DFT results

DFT-r2SCAN run on tetragonal Pd8Ge (I4/mmm) finished: ε′(633 nm) = -12, ε″(633 nm) = 20